Calculated properties

cyclo[C(CH3)(SiCl2)CHCHCHCH]* → MeCp* + SiCl2* on Si-terminated PtSi(011) (b < a < c) / harmonic transition-state theory on rev-vdW-DF2 (remark: this method missed its lab check on barriers; a much lower path may exist) / decadic logarithm of the forward rate coefficient in s⁻¹ at 200 °C -1.4 / decadic logarithm of the forward rate coefficient in s⁻¹ at 300 °C 1.4 / decadic logarithm of the forward rate coefficient in s⁻¹ at 400 °C 3.3 / common logarithm of the rate constant of the back reaction in s⁻¹ per site, at 300 °C and unit coverages 3.5
the reaction Ir(cod)* + O* → Ir(cyclo[CCH2CH2CHCHCH2CH2CH])* + OH* on Ir(111), cod: 1,5-cyclooctadiene / harmonic transition-state theory on r2SCAN+rVV10//rev-vdW-DF2 (remark: the same calculation in rev-vdW-DF2 missed its lab check on barriers) / log₁₀(k1/s⁻¹), forward step, per site with θ = 1 for each adsorbed reactant, T = 200 °C -1.2 / log₁₀(k1/s⁻¹), forward step, per site with θ = 1 for each adsorbed reactant, T = 300 °C 1.3 / log₁₀(k1/s⁻¹), forward step, per site with θ = 1 for each adsorbed reactant, T = 400 °C 3.1 / common logarithm of the rate constant of the back reaction in s⁻¹ per site, at 300 °C and unit coverages 1.6
the reaction W(C2H4)* → W* + C2H4* on W(110) / harmonic transition-state theory on RPBE//rev-vdW-DF2 / decadic logarithm of the forward rate coefficient in s⁻¹ at 200 °C 9.2 / decadic logarithm of the forward rate coefficient in s⁻¹ at 300 °C 9.9 / decadic logarithm of the forward rate coefficient in s⁻¹ at 400 °C 10.4 / common logarithm of the rate constant of the back reaction in s⁻¹ per site, at 300 °C and unit coverages 8.1
elementary step ScBr2* → ScBr* + Br* at the Al/Sc-terminated (111) surface of Al3Sc / harmonic transition-state theory on rev-vdW-DF2 (remark: this method missed its lab check on barriers) / decadic logarithm of the forward rate coefficient in s⁻¹ at 200 °C 2.7 / decadic logarithm of the forward rate coefficient in s⁻¹ at 300 °C 4.4 / decadic logarithm of the forward rate coefficient in s⁻¹ at 400 °C 5.6 / common logarithm of the rate constant of the back reaction in s⁻¹ per site, at 300 °C and unit coverages 11.6